HSE gives TlBe2CrF8 in R-3 a calculated band-gap energy of 5.01 eV.
r²SCAN gives C3Cr2Ge3Ta4 in C2/c a Cr–C nearest-neighbor distance of 2.10 angstrom, a Ta–C nearest-neighbor distance of 2.15 angstrom and a Cr–Ge nearest-neighbor distance of 2.59 angstrom.
r²SCAN predicts that Au2Mn2Pd3 in C2/m has a free-carrier plasma frequency of 4.05 eV, an rms Fermi velocity ⟨v_F²⟩^(1/2) of 5.06 ×10⁵ m/s, a ρ·λ of 16.6 ×10⁻¹⁶ Ω m², an ωp,min of 3.48 eV, a maximum plasma energy ħω_p of 4.77 eV and a resistivity × MFP along the best axis of 12.3 ×10⁻¹⁶ Ω m².
r²SCAN predicts that Ti2Co3 in I4/mmm has a mean Bader charge on titanium atoms of 1.33 e and a mean Bader charge on cobalt atoms of -0.89 e.
r2SCAN+rVV10 gives C16H12N2OS in P-1 a magnitude of CQ(S) of 39.9 MHz and a maximum sulfur nuclear quadrupole resonance (NQR) frequency of 21.9 MHz.
r²SCAN predicts that CuGaO8S2 in C2/m has a number of electrons in occupied 3d states per Cu atom of 9.7, a copper 3d band centre (filled states only, valence band top at zero) of -0.47 eV, a number of electrons in occupied 4s states per Ga atom of 0.5, a gallium 4s band centre (filled states only, valence band top at zero) of -11.56 eV, a number of electrons in occupied 4p states per Ga atom of 0.7 and a gallium 4p band centre (filled states only, valence band top at zero) of -8.67 eV.
r2SCAN+rVV10 gives Cu2HgS2SnTe2 in Fmm2 a S-3p N(EF) per eV per S atom of 0.021.
r²SCAN gives NbCo2Zn in Fm-3m a mean Bader charge on niobium atoms of 1.06 e, a mean Bader charge on cobalt atoms of -0.52 e and a mean Bader charge on zinc atoms of -0.02 e.
r²SCAN predicts that Gd2HfO5 in Cmcm has a C44 of 58.4 GPa, a C55 of 60.8 GPa and a C66 of 12.0 GPa.
r2SCAN shifted to the HSE06 gap gives AgCl6Li2Na3 in C2/m a photon energy at which the direct absorption coefficient reaches 1 μm⁻¹ of 5.88 eV, a calculated absorption onset energy minus bandgap of 0.90 eV, a photon energy at which the direct absorption coefficient reaches 10 μm⁻¹ of 6.89 eV, an α at 589 nm (direct transitions only) of 0.00 per μm and an ideal solar conversion efficiency of a 0.5 micron thick PV cell without phonon-assisted absorption of 0.0 %.
r²SCAN predicts that Ca2Pd3Ga4Sn in P-4m2 has a L* of 80, a CIELAB a* (+ red, − green) of 6, a CIE b* of 9 and a C* value in CIELAB color space of 11.
r²SCAN gives Au2Pd3Sc4 in C2/m a Sc-3d N(EF) per eV per Sc atom of 0.68, a Pd-4d N(EF) per eV per Pd atom of 0.15 and an Au-5d N(EF) per eV per Au atom of 0.079.
r2SCAN + SOC predicts that BaSe3Si in C2/m has a valence-band spin-splitting energy of 0.00 meV, a linear-in-k valence-band spin-splitting parameter of 0.00 eV Å, a spin splitting ΔCB of 0.00 meV and a spin-splitting coefficient αCB of 0.00 eV Å.
r2SCAN+U gives LiNiO4Sn in Imma an electron effective mass along a of 1.3 m0, an electron effective mass along the b axis of 3.6 m0 and a me*[001] of 3.7 m0.
r²SCAN gives In2RhRu in P4/mmm an electronic DOS at the Fermi energy of 0.38 per eV per atom.
r2SCAN+rVV10 predicts that Br8K2PbPu in P2/m has a magnitude of the Pu spin magnetic moment with spin-orbit coupling of 3.83 Bohr magnetons.